{"compound": "InGaZnO4 (amorphous, low density, 5.53 g/cm³)", "system": "Zn atom (neighbours O at 1.89 and 1.93 Å; H at 1.68 and 1.75 Å; nearest metal Ga at 3.15 Å; 1.68 Å from the defect) at an O vacancy holding two H (charge +1; as two H on metals; the missing O was bonded to 1 Ga and 2 Zn; nearest metals Zn at 1.8 Å, Ga at 2.2 Å, Zn at 2.5 Å, Zn at 3.3 Å and Ga at 3.7 Å)", "method": "HSE06 on r2SCAN geometries", "remark": "a learned potential made the glass; the structure isn't a minimum in HSE06; this form is never the stable one in HSE06", "net s spin on the atom (in its PAW sphere) [electrons]": -0.014, "net p spin on the atom (in its PAW sphere) [electrons]": 0.013, "net d spin on the atom (in its PAW sphere) [electrons]": 0.052}